Crystal & Method & Reactant Ti-Cl distance to the leaving group [angstrom] & Σ(Wiberg-Mayer bond orders) to the leaving ligand & Relaxed force constant of the breaking bond [N/m] & Bader fragment charge of the leaving ligand before dissociation [e] & De (frozen fragment geometries) [kJ/mol] \\
\hline
the gas-phase reaction TiCl3(NEtMe) → TiCl2(NEtMe) + Cl & PBE0-D3(BJ) & 2.208 & 0.93 & 228 & -0.60 & 440 \\
gas-phase reaction TiCl(OH)3 → Ti(OH)3 + Cl & PBE0-D3(BJ) & 2.223 & 0.89 & 226 & -0.62 & 454 \\
the gas-phase reaction TiCl4 → TiCl3 + Cl & PBE0-D3(BJ) & 2.163 & 1.08 & 269 & -0.52 & 406 \\